Sc3CAs (Cmcm) | DFT (PBEsol) | D(E) averaged from about 0.2 eV below to about 0.2 eV above EF: 0.848 states/eV per atom
HfGe (Pnma) | optB88-vdW | D(E) averaged from about 0.4 eV below to about 0.4 eV above EF: 0.305 states/eV per atom
SrCa3Au4 (P3m1, trigonal) | DFT (r2SCAN) | bulk elastic modulus: 31 GPa
C11H15CuCl2N2O2 (P1, triclinic) | HSE06+D3(BJ) (remark: doubtful: it includes the strain energy of another functional's geometry) | formation energy: -0.23 eV per atom
FePt2Ni (P2/m) | DFT (r2SCAN) (remark: doubtful: it includes the strain energy of another functional's geometry) | formation energy: -0.18 eV per atom
AgInGeS4 (I-4, tetragonal) | MACE-MPA-0+D3(BJ) (machine-learned potential) | elastic stiffness c44: 20.80 GPa | Poisson's ratio (Hill): 0.345 | isotropic aggregate VP: 3.463 km s⁻¹ | polycrystalline transverse sound velocity: 1.683 km s⁻¹ | θD^el: 195.5 K
HfSnSe2Te2 (P3m1) | r2SCAN+D3(BJ) | D(E) averaged from about 0.4 eV below to about 0.4 eV above EF: 0.195 states/eV per atom
Fe3Pt2Ni (C2/m, monoclinic) | EAM (force field) | lowest zone-center optical phonon frequency (negative if imaginary): 63.99 cm^-1
CsIF6 (R-3m, rhombohedral) | DFT (PBEsol) | formation energy: -1.95 eV per atom
Mg3Au4Ga (P4/mmm) | DFT (PBEsol) | lowest zone-center optical phonon frequency (negative if imaginary): 28.29 cm^-1
Zr4FeNiSb2 (Pm) | DFT (r2SCAN) | D(E) averaged from about 0.2 eV below to about 0.2 eV above EF: 0.709 states/eV per atom
In5GaTe8 (I-4), at 1 GPa | DFT (r2SCAN) | volumetric strain: -3.241 %